{"compound": "AlMe2Cl adsorbed on β-Si3N4(0001) with 6.0 Si-H and 6.0 NH per nm²", "system": "intact molecule, surface coverage 0.67 nm^-2", "method": "RPA@PBEsol//r2SCAN+rVV10", "remark": "not checked against measurements; counts from the monomer, though the vapour can be largely dimers", "adsorption energy (negative if bound) [eV]": -0.94}
{"compound": "bare molybdenum(110)", "system": "MoOCl4 adsorbed on a full inhibitor layer of bis(dimethylamino)dimethylsilane (bound by SiMe2(NMe2)2 → SiC6H17N2* + ½ H2; 2.0 per nm²), less one molecule per cell,, cell footprint 1.54 nm², gas pressure set to 10 Pa", "method": "transition-state theory on r2SCAN+rVV10", "remark": "not checked against measurements; with estimated vibrations", "log₁₀ of the equilibrium fractional surface coverage of the undissociated molecule at 400 °C, reactions excluded": 0.0}
{"compound": "gaseous FeO2", "system": "name: iron dioxide", "method": "ωB97M-V//ωB97X-D3(BJ)", "remark": "the double hybrid and the other functionals disagree; a ground state's spin is unsure; spin-contaminated", "VIE [eV]": 10.72}
{"compound": "m-phase ZrO2(010) film between TiN(001) contacts with 5.5 added oxygen atoms per square nanometer", "system": "O atom (bonded to 1 Ti at 1.77 Å and 1 Zr at 1.99 Å with an angle of 143°; 3.9 Å from the defect's centre; 1.8 Å into the monoclinic ZrO2(010) from the electrode's outer plane) at Al on Zr's site (3.4 Å into the monoclinic ZrO2(010) from the electrode's outer plane) in a stack", "method": "PBEsol ΔSCF on r2SCAN geometries", "remark": "atoms' shifts narrowly missed their lab check; one small model of the interface; includes a wider rearrangement of the stack; atoms move off their sites; the oxide's binding energies are probably too high", "BE(O 1s) from the Fermi level after calibration against a single measured line [eV]": 529.72}